Computed values

compound; symmetry; functional; E_f [eV atom⁻¹]
Ag₂AuAsS₄; I4̄, no. 82; r2SCAN; -0.06
Fr₂PbS₂; P2₁/c, no. 14; r2SCAN+rVV10; -1.03
IrPtB; P2₁/m, no. 11; r2SCAN; -0.23
TlInF₆; P3̄1c, no. 163; r2SCAN; -2.38
Li₃Rh₂PuS₆; C2/m, no. 12; r2SCAN; -1.26
Zr₈Co₃Cu; C222, no. 21; r2SCAN; -0.14
HfTi5C5; C2/m; r2SCAN; -0.92
Y₂Au₃Al₄Si₂; Cmmm, no. 65; r2SCAN; -0.73
MgPd₂CuGa₂; P3̄m1, no. 164; r2SCAN; -0.49
Ba2GeS3F2; Pnma; r2SCAN; -2.45
TlCu₂MnCl₈; P1̄, no. 2; r2SCAN+U+rVV10; -0.94
Zr₃RhAl₃Ge₂; P6̄2m, no. 189; r2SCAN; -0.80
K₃Na(SeO₃)₂; P3̄m1, no. 164; r2SCAN; -1.60
V₂FePt; P4/mmm, no. 123; r2SCAN; -0.29
Li2FeV(PO4)2; P21/m; r2SCAN+U; -2.45
Au5Sb; P-62m; r2SCAN; 0.07
Cs₃Sm₃ZrS₈; R3̄m, no. 166; r2SCAN+rVV10; -2.09
V₄Ru₅Ga; P4/mmm, no. 123; r2SCAN; -0.38
Mg₆IrAg₅; Immm, no. 71; r2SCAN; -0.24
Sc₂IrPt; Fm3̄m, no. 225; r2SCAN; -1.19
Ag₂TeS₃; C2/c, no. 15; r2SCAN; -0.03
GdBe13; Fm-3c; r2SCAN; -0.19
Hf₂TiRu₃; P4/mmm, no. 123; r2SCAN; -0.83
MnSnO₄; I4̄m2, no. 119; r2SCAN+U; -1.76